{"formula": "Os3Al", "sg": "No. 225", "xc": "DFT-PBEsol", "density of states N(E) averaged over approximately E_F ± 0.2 eV [states/eV per atom]": 1.050, "average Fermi velocity [10⁵ m/s]": 2.587}
{"formula": "NbNiSi", "sg": "No. 186", "xc": "SOGGA", "density of states N(E) averaged over approximately E_F ± 0.2 eV [states/eV per atom]": 0.590}
{"formula": "Pt3Ag2Cu", "sg": "No. 164", "case": "under uniaxial strain of +2% in the [11-20] direction, other dimensions fixed", "xc": "DFT-r2SCAN", "density of states N(E) averaged over approximately E_F ± 0.2 eV [states/eV per atom]": 0.408, "elastic strain energy [meV atom⁻¹]": 5.769, "applied uniaxial stress (σ > 0 for tension) [GPa]": 5.798}
{"formula": "Ti3AlC", "sg": "No. 221", "case": "+2.4% equibiaxial strain in (001), other strain components zero", "xc": "DFT-r2SCAN", "density of states N(E) averaged over approximately E_F ± 0.2 eV [states/eV per atom]": 0.631, "elastic strain energy [meV atom⁻¹]": 20.19, "⟨σ_∥⟩ (tension positive) [GPa]": 8.685}
{"formula": "SrZn2Ga3", "sg": "No. 191", "xc": "DFT-PBEsol", "density of states N(E) averaged over approximately E_F ± 0.2 eV [states/eV per atom]": 0.344, "G_H [GPa]": 24.94, "E_Hill [GPa]": 65.50, "C11 [GPa]": 91.26, "C12 [GPa]": 35.74, "C13 [GPa]": 38.53}
{"formula": "ScHf3O2S2", "sg": "No. 156", "case": "same cell size and shape as ScHf3C2S2", "xc": "DFT-r2SCAN", "density of states N(E) averaged over approximately E_F ± 0.2 eV [states/eV per atom]": 0.715}
{"formula": "Ga2AlN2Sb", "sg": "No. 156", "xc": "DFT-PBEsol", "density of states N(E) averaged over approximately E_F ± 0.2 eV [states/eV per atom]": 0.208}
{"formula": "cubic Laves phase TiCo2", "case": "+2% isotropic strain within the (110) plane", "xc": "DFT-PBEsol", "density of states N(E) averaged over approximately E_F ± 0.2 eV [states/eV per atom]": 1.438, "elastic strain energy [meV atom⁻¹]": 12.54, "⟨σ_∥⟩ (tension positive) [GPa]": 8.140}
{"formula": "Al4NAs3", "sg": "No. 38", "case": "+3% equibiaxial strain in (010), other strain components zero", "xc": "r²SCAN-L", "remark": "doubtful: the average over energy may be far from the value at the Fermi level itself, and can even change the other way", "density of states N(E) averaged over approximately E_F ± 0.2 eV [states/eV per atom]": 0.101}
{"formula": "Ru2CuAl", "sg": "No. 99", "case": "same cell size and shape as Ag2CuAl", "xc": "DFT-PBEsol", "density of states N(E) averaged over approximately E_F ± 0.2 eV [states/eV per atom]": 0.507, "average Fermi velocity [10⁵ m/s]": 2.053, "free-carrier plasma energy averaged over all directions [eV]": 2.398, "ħω_p,ab [eV]": 2.665, "c-axis unscreened plasma energy [eV]": 1.746, "(ρλ)_avg over directions [10⁻¹⁶ Ω m²]": 35.93}
{"formula": "GaAg3", "sg": "No. 187", "xc": "DFT-r2SCAN", "density of states N(E) averaged over approximately E_F ± 0.2 eV [states/eV per atom]": 0.218, "free-carrier plasma energy averaged over all directions [eV]": 7.413, "ħω_p,ab [eV]": 7.284, "c-axis unscreened plasma energy [eV]": 7.664, "(ρλ)_avg over directions [10⁻¹⁶ Ω m²]": 11.45, "basal-plane ρλ [10⁻¹⁶ Ω m²]": 11.11}
{"formula": "TaPd2", "sg": "No. 71", "case": "-1.5% uniaxial strain parallel to [001]", "xc": "DFT-PBEsol", "density of states N(E) averaged over approximately E_F ± 0.2 eV [states/eV per atom]": 0.587, "average Fermi velocity [10⁵ m/s]": 5.336, "elastic strain energy [meV atom⁻¹]": 2.937, "applied uniaxial stress (σ > 0 for tension) [GPa]": -4.248}
{"formula": "Mo2Ta2C3", "sg": "No. 12", "xc": "DFT-HSE06", "density of states N(E) averaged over approximately E_F ± 0.2 eV [states/eV per atom]": 0.302}
{"formula": "HfFeGa5", "sg": "No. 123", "case": "under uniaxial strain of -3.6% in the [100] direction, other dimensions fixed", "xc": "AM05", "density of states N(E) averaged over approximately E_F ± 0.2 eV [states/eV per atom]": 0.348}
{"formula": "PdPt5", "sg": "No. 12", "xc": "DFT (LDA)", "density of states N(E) averaged over approximately E_F ± 0.2 eV [states/eV per atom]": 1.815}
{"formula": "Ga2GeTe4", "sg": "No. 12", "case": "same cell size and shape as Sc2GeTe4", "xc": "DFT (LDA)", "density of states N(E) averaged over approximately E_F ± 0.2 eV [states/eV per atom]": 0.421}
{"formula": "infinite-layer CaCuO2", "case": "+1.6% equibiaxial strain in (110), other strain components zero", "xc": "DFT-r2SCAN", "density of states N(E) averaged over approximately E_F ± 0.2 eV [states/eV per atom]": 0.175, "average Fermi velocity [10⁵ m/s]": 6.762, "free-carrier plasma energy averaged over all directions [eV]": 4.281, "(ρλ)_avg over directions [10⁻¹⁶ Ω m²]": 18.93, "elastic strain energy [meV atom⁻¹]": 5.748, "⟨σ_∥⟩ (tension positive) [GPa]": 4.776}
{"formula": "RhGeO4", "sg": "No. 65", "case": "+1% uniaxial strain parallel to [010]", "xc": "vdW-DF3-opt1", "density of states N(E) averaged over approximately E_F ± 0.2 eV [states/eV per atom]": 0.496, "elastic strain energy [meV atom⁻¹]": 1.652, "applied uniaxial stress (σ > 0 for tension) [GPa]": 5.040}
{"formula": "Ti4RhCu", "sg": "P4/mmm", "xc": "LAK", "density of states N(E) averaged over approximately E_F ± 0.2 eV [states/eV per atom]": 0.500}
{"formula": "Hf2S", "sg": "No. 194", "case": "+1.2% isotropic strain within the (10-10) plane", "xc": "rSCAN", "remark": "doubtful", "density of states N(E) averaged over approximately E_F ± 0.2 eV [states/eV per atom]": 0.460}
{"formula": "Ta2Nb7", "sg": "C2/m", "case": "+2% biaxial strain in the (100) plane, other dimensions held", "xc": "DFT-r2SCAN", "density of states N(E) averaged over approximately E_F ± 0.2 eV [states/eV per atom]": 1.456, "elastic strain energy [meV atom⁻¹]": 16.55, "⟨σ_∥⟩ (tension positive) [GPa]": 7.015}
{"formula": "Sr2Zn3", "sg": "No. 164", "xc": "DFT-HSE06", "density of states N(E) averaged over approximately E_F ± 0.2 eV [states/eV per atom]": 0.539}
{"formula": "TaTiC", "sg": "No. 59", "case": "same cell size and shape as ZrTiC", "xc": "r²SCAN+rVV10", "density of states N(E) averaged over approximately E_F ± 0.2 eV [states/eV per atom]": 0.581}
{"formula": "LaWO4", "sg": "No. 65", "xc": "DFT-PBEsol", "density of states N(E) averaged over approximately E_F ± 0.2 eV [states/eV per atom]": 0.385, "G_H [GPa]": 49.74, "E_Hill [GPa]": 136.2, "Poisson's ratio (Voigt–Reuss–Hill average)": 0.369, "polycrystalline longitudinal sound velocity [km s⁻¹]": 5.646, "transverse acoustic velocity v_T in polycrystalline form [km s⁻¹]": 2.572}
{"formula": "Ta3Cu", "sg": "No. 65", "xc": "rSCAN", "density of states N(E) averaged over approximately E_F ± 0.2 eV [states/eV per atom]": 0.849, "average Fermi velocity [10⁵ m/s]": 4.262}
{"formula": "ZrTiTe4", "sg": "No. 12", "case": "under uniaxial strain of +2.4% in the [100] direction, other dimensions fixed", "xc": "rev-vdW-DF2", "density of states N(E) averaged over approximately E_F ± 0.2 eV [states/eV per atom]": 0.414}
{"formula": "Pd4InGaAl4", "sg": "No. 12", "xc": "HISS", "density of states N(E) averaged over approximately E_F ± 0.2 eV [states/eV per atom]": 0.205}
{"formula": "WAl5", "sg": "No. 155", "case": "+3.6% uniaxial strain parallel to [1-100]", "xc": "DFT-r2SCAN", "density of states N(E) averaged over approximately E_F ± 0.2 eV [states/eV per atom]": 0.238, "elastic strain energy [meV atom⁻¹]": 10.99, "applied uniaxial stress (σ > 0 for tension) [GPa]": 6.091}
{"formula": "MgAl2Si2", "sg": "No. 164", "xc": "LAK", "density of states N(E) averaged over approximately E_F ± 0.2 eV [states/eV per atom]": 0.073}
{"formula": "Au2In2Sb", "sg": "No. 164", "case": "under uniaxial strain of -4.5% in the [11-20] direction, other dimensions fixed", "xc": "r²SCAN+D4", "density of states N(E) averaged over approximately E_F ± 0.2 eV [states/eV per atom]": 0.349}
{"formula": "W3Mo5", "sg": "P4/mmm", "case": "on the lattice of W3Cr5", "xc": "DFT-r2SCAN", "density of states N(E) averaged over approximately E_F ± 0.2 eV [states/eV per atom]": 0.457}
{"formula": "ZrVSn", "sg": "No. 129", "xc": "DFT-HSE06", "density of states N(E) averaged over approximately E_F ± 0.2 eV [states/eV per atom]": 0.384}